First-principles data

Compound  Space group  System  Theory  Remark  Result
orthorhombic CuMg8Ni15O24  Cmm2  -  r2SCAN+U  the magnetic order is undecided  site magnetic moment (max.) 1.67 μB; saturation magnetization 0.03 T
(211)-oriented inverse perovskite Sr3PbN surface  -  -  DFT (r2SCAN)  -  surface energy 0.69 J/m^2
orthorhombic LiMnP3O9  P212121  -  DFT (r2SCAN)  -  mass density 3.10 g cm⁻³; E_hull (compound itself excluded from the hull) -9 meV/atom; E_coh per atom 5.27 eV/atom
monoclinic Ag3SbSe2S2  C2  -  r2SCAN+rVV10  -  mass density 5.69 g cm⁻³; E_hull (compound itself excluded from the hull) 44 meV/atom; E_coh per atom 3.11 eV/atom
(010)-oriented orthorhombic VCoB3 surface  Cmcm  without spin polarization  DFT (r2SCAN)  -  surface energy 2.73 J/m^2
tetragonal GaGe2Sb  I-42d  -  r2SCAN+rVV10  -  bulk modulus 60 GPa
orthorhombic Nd2NiGe3  Imm2  -  DFT (r2SCAN)  -  E_form -0.80 eV/atom
monoclinic Li3Ti3Mo4Si4N16  P2/m  -  DFT (r2SCAN)  -  bulk modulus 119 GPa
NbV2S4  P21/m  -  DFT (r2SCAN)  -  elastic shear modulus 50 GPa; Young modulus 120 GPa
(100)-oriented orthorhombic HfW2N4 surface  Pbcn  -  DFT (r2SCAN)  -  ionization energy 2.84 eV
MgRu4Ga11  P2/m  -  DFT (r2SCAN)  -  magnetic moment per atom 0.00 μB/atom
monoclinic VW4MnZn6Al12  Pm  -  r2SCAN+rVV10  -  atomic volume 14.4 Å³/atom